At the r2SCAN-D4//PBE0-D3(BJ) level, the gas-phase reaction Al(CH2CHCH2)(C2H5)2 → AlH(CH2CHCH2)(C2H5) + C2H4 (remark: the same calculation in ωB97M-V missed its lab check on main-group barriers; a bond opens before this saddle, over an unknown barrier) shows an activation enthalpy at 298 K (one step) of 126.8 kJ mol⁻¹.
At the CCSD(T)//PBE0-D3(BJ) level, the gas-phase reaction Mg(OtBu)2 → Mg(OH)(OtBu) + Me2C=CH2 (remark: not checked against measurements) shows an enthalpy of activation at 298 K (one step) of 267.9 kJ mol⁻¹.
At the ωB97M(2)//PBE0-D3(BJ) level, the gas-phase reaction PbH2 → Pb + H2 (remark: not checked against measurements; the products need a change of spin) shows an enthalpy of activation at 298 K (one step) of 92.8 kJ mol⁻¹.
At the PBE0-D3(BJ) level, the gas-phase reaction Ge2H6 + H2O → GeH2(GeH3)(OH) + H2 (remark: not checked against measurements; the barrier from the reactants' complex may be much higher) shows a one-step enthalpic barrier at 298 K, measured from the isolated reactants of 187.8 kJ mol⁻¹ and a ΔS$_{act}$ at 298 K, 1 bar (one step, reactants at infinite separation) of -125 J/(mol K).
According to ωB97M-V//ωB97X-D3(BJ), the gas-phase reaction HfCl4 + cyclo[CH2SiH2CH2SiH2] → Hf(CH2SiH2CH2SiH2Cl)Cl3 (second reactant: a molecular model of a carbosilane ring of two Si; surface modeled: a low-k organosilicate) (remark: not checked against measurements; another of the model's groups binds in the highest saddle, which may lie too low) has an enthalpic barrier at 298 K from infinitely separated reactants along the singlet reaction path of 93.6 kJ mol⁻¹.
At the PW6B95-D3(BJ)//ωB97X-D3(BJ) level, the gas-phase protolysis MoO2Br2 + HN(CH3)2 → MoO2(N(CH3)2)Br + HBr (remark: the same calculation in ωB97M-V missed its lab check on activation energies) shows an enthalpic barrier at 298 K from infinitely separated reactants along the singlet reaction path of 42.2 kJ mol⁻¹.
According to CCSD(T)//ωB97X-D3(BJ), the vapor-phase exchange reaction of TiF$_4$ with SiH$_3$N(CH$_3$)$_2$ yielding Ti(N(CH$_3$)$_2$)F$_3$ and SiH$_3$F (remark: not checked against measurements; its basis overbinds saddles with such heavy atoms, so the barrier is probably too low) has an enthalpic barrier at 298 K from infinitely separated reactants along the singlet reaction path of -12.0 kJ mol⁻¹.
At the ωB97M-V//PBE0-D3(BJ) level, the gas-phase reaction AlH2(iPr-amd) → AlH2(CH3) + CH3CH(CH3)NCNCH(CH3)CH3 (iPr-amd: N,N'-diisopropylacetamidinate) (remark: this method missed its lab check on main-group barriers; the saddle lies below the separated products; a bond opens before this saddle, over an unknown barrier) shows an activation enthalpy at 298 K (one step) of 252.0 kJ mol⁻¹.
At the CCSD(T)//ωB97X-D3(BJ) level, the gas-phase conversion of Ga(CH$_3$)$_3$ to Ga(NH$_2$NH)(CH$_3$)$_2$ via protonolysis by N$_2$H$_4$ with release of CH$_4$ (remark: the same calculation in ωB97M-V missed its lab check on activation energies; its basis overbinds saddles with such heavy atoms, so the barrier is probably too low) shows an enthalpic barrier at 298 K from infinitely separated reactants along the singlet reaction path of 60.7 kJ mol⁻¹.
According to r2SCAN-D4//PBE0-D3(BJ), the gas-phase reaction V(NEtMe)4 + HF → VF(NEtMe)3 + HNEtMe (remark: not checked against measurements; the reactants first form a complex; the barrier from the reactants' complex may be much higher) has a one-step enthalpic barrier at 298 K, measured from the isolated reactants of -45.8 kJ mol⁻¹.
According to ωB97M(2)//PBE0-D3(BJ), the gas-phase reaction HfBr4 + NH3 → HfBr3(NH2) + HBr (remark: not checked against measurements; the barrier from the reactants' complex may be much higher) has a one-step enthalpic barrier at 298 K, measured from the isolated reactants of 79.6 kJ mol⁻¹.
At the r2SCAN-D4//PBE0-D3(BJ) level, the gas-phase reaction SiH2Me2 + HF → SiHMe2F + H2 (remark: not checked against measurements; the barrier from the reactants' complex may be much higher) shows a one-step enthalpic barrier at 298 K, measured from the isolated reactants of 95.6 kJ mol⁻¹.
According to ωB97M(2)//PBE0-D3(BJ), the gas-phase reaction InEt3 + HF → InEt2F + C2H6 (remark: not checked against measurements; the reactants first form a complex; the barrier from the reactants' complex may be much higher) has a one-step enthalpic barrier at 298 K, measured from the isolated reactants of -1.5 kJ mol⁻¹.
At the rev-vdW-DF2//PBE0-D3(BJ) level, the gas-phase reaction Al(iPr-amd)I2 → Al(CH3)I2 + CH3CH(CH3)NC(CH3)NCHCH3 (iPr-amd: N,N'-diisopropylacetamidinate) (remark: the same calculation in ωB97M-V missed its lab check on main-group barriers; the saddle lies below the separated products; a bond opens before this saddle, over an unknown barrier) shows an activation enthalpy at 298 K (one step) of 242.6 kJ mol⁻¹.
At the ωB97M-V//PBE0-D3(BJ) level, the gas-phase reaction InMe2(dmp) + HF → InMe2F + NMe2Pr (dmp: 3-dimethylaminopropyl) (remark: not checked against measurements; the barrier from the reactants' complex may be much higher) shows a one-step enthalpic barrier at 298 K, measured from the isolated reactants of 21.0 kJ mol⁻¹, a G$_{TS}$ − ΣG(separated reactants) at 298 K and 1 bar, one step of 65 kJ mol⁻¹, a G$_{TS}$ − ΣG(separated reactants) at 500 K and 1 bar, one step of 95 kJ mol⁻¹ and a G$_{TS}$ − ΣG(separated reactants) at 700 K and 1 bar, one step of 125 kJ mol⁻¹.
At the RPBE//PBE0-D3(BJ) level, the gas-phase reaction Ir(acac)(cod) → Ir(CH3)(cod) + CH3C(O)CHCO (acac: acetylacetonate, cod: 1,5-cyclooctadiene) (remark: the same calculation in ωB97M-V missed its lab check on main-group barriers; the saddle lies below the separated products; a bond opens before this saddle, over an unknown barrier) shows an activation enthalpy at 298 K (one step) of 164.8 kJ mol⁻¹.